DFT results

compound	system	method	shortest distance from the molecule's O to the surface's Ti [Å]	shortest distance from the molecule's C to the surface's Ti [Å]	height of the precursor's Ru above the undisturbed layer's top heavy atom [Å]	net Bader charge of the adsorbed molecule [e]
clean TiN(100) surface	tricarbonyl(1,3-cyclohexadiene)ruthenium adsorbed on a full inhibitor layer of bis(dimethylamino)dimethylsilane (bound by SiMe2(NMe2)2 → SiC4H12N* + C2H6N*; 1.1 per nm²), surface cell area 1.78 nm²	r2SCAN+rVV10	2.25	2.23	0.7	-1.28